* a Si dangling bond (backed by two N and one O) near the interface of Si4O5N2 on Si(001), 1.9 Å into the amorphous Si4O5N2 from interface 1, total charge 0, reaction: Si-Cl + H2O → Si-OH + HCl: r2SCAN + harmonic transition-state theory (remark: one path at one site in one model; more than one step, with one saddle converged; only H's modes are counted, with one too many at the saddle; no tunnelling; not checked against measurements) factor by which the forward reaction is faster with hydrogen than with deuterium at 125 °C 1.0, factor by which the forward reaction is faster with hydrogen than with deuterium at 400 °C 1.0, H/D KIE for the reverse step at 125 °C 0.4, H/D KIE for the reverse step at 400 °C 0.6